LaAgOS (P4/nmm), neutral Ag-on-S antisite, 32-atom cell, from the pure elements
functional: PW91
remark: doubtful: it includes the strain energy of another functional's geometry
formation energy E_f: 3.43 eV

In4P3Sb (P-43m, no. 215), neutral missing indium atom (V_In), relative to the pure elements, supercell of 32 atoms
functional: DFT-PBEsol
formation energy E_f: 2.51 eV

titanite (calcium titanosilicate) (C2/c, no. 15), neutral missing calcium atom (V_Ca), relative to the pure elements, supercell of 32 atoms
functional: DFT-r2SCAN
remark: doubtful: it includes the strain energy of another functional's geometry
formation energy E_f: 10.59 eV

ScNbS2Se2 (P3m1, no. 156), neutral sulfur on the selenium site (S_Se) (next to 3 Sc), relative to the pure elements, supercell of 24 atoms
functional: PET-OMAD-S (machine-learned potential)
remark: doubtful: it includes the strain energy of another functional's geometry
formation energy E_f: 0.04 eV

InScN2 (P3m1, no. 156), neutral missing nitrogen atom (V_N) (next to 1 In and 3 Sc), -1% biaxial (0001) strain, 36-atom supercell, elemental reference states
functional: revPBE
remark: doubtful: it includes the strain energy of another functional's geometry
formation energy E_f: 3.10 eV

Ti4Nb3Al9 (P4/mmm, no. 123), neutral aluminum on the titanium site (Al_Ti) (site 2 of 3), relative to the pure elements, supercell of 32 atoms
functional: DFT-PBEsol
formation energy E_f: 0.13 eV

gallium(III) antimonide, neutral gallium on the antimony site (Ga_Sb), 32-atom supercell, Sb-rich conditions
functional: MACE-MPA-0 (machine-learned potential)
formation energy E_f: 1.08 eV

gallium monosulfide (R-3m, no. 166), neutral missing sulfur atom (V_S), +2.4% biaxial (0001) strain, 52-atom supercell, S-rich conditions
functional: PBE+D3(BJ)
formation energy E_f: 3.31 eV

Na3OCl (Pm-3m), neutral Na vacancy, 35-atom cell, from the pure elements
functional: BLYP
remark: doubtful: it includes the strain energy of another functional's geometry
formation energy E_f: 2.35 eV

GaAlN2 (Cm), neutral Al vacancy (site 1 of 2), under -3.6% of biaxial strain in the (100) plane ({0001} on the underlying hexagonal axes), 32-atom cell, from the pure elements
functional: r2SCAN+D4
remark: doubtful: it includes the strain energy of another functional's geometry
formation energy E_f: 9.34 eV

aluminium nitride, neutral missing aluminum atom (V_Al), +2.4% biaxial (0001) strain, 48-atom supercell, N-rich conditions
functional: PBE+D3(BJ)
remark: doubtful: it includes the strain energy of another functional's geometry
formation energy E_f: 6.36 eV

Hf2ZrTiO8 (I-42m, no. 121), neutral missing oxygen atom (V_O) (4-fold site), relative to the pure elements, supercell of 24 atoms
functional: DFT-PBE
remark: doubtful: it includes the strain energy of another functional's geometry
formation energy E_f: 5.37 eV

TiRhCu2Al8 (P422, no. 89), neutral oxygen at an interstitial site (O_i), relative to the pure elements, supercell of 24 atoms
functional: MACE-MPA-0 (machine-learned potential)
formation energy E_f: -4.19 eV

Si4GeC3 (P-43m, no. 215), neutral silicon on the germanium site (Si_Ge), relative to the pure elements, supercell of 32 atoms
functional: PBE+D3(BJ)
remark: doubtful: it includes the strain energy of another functional's geometry
formation energy E_f: -0.43 eV

HfZr2TiO8 (Cmm2), neutral Ti-on-Zr antisite (site 1 of 2), 24-atom cell, from the pure elements
functional: DFT-PBEsol
remark: doubtful: it includes the strain energy of another functional's geometry
formation energy E_f: 1.64 eV

CSi3 (Pm), neutral O interstitial, 24-atom cell, C-rich
functional: DFT (LDA)
remark: doubtful: it includes the strain energy of another functional's geometry
formation energy E_f: -3.71 eV